DFT results

Formula & Space group & Method & Phonon-limited resistivity at 300 K along the best direction in r2SCAN [μΩ cm] \\
\hline
CoPtO2 & R-3m & DFT (r2SCAN) & 2.53 \\